With r2SCAN, we obtain for NbMoCr2C2 (space group Pm) a ⟨dNN⟩ (Nb site, 3-fold coordination) of 2.145 Å.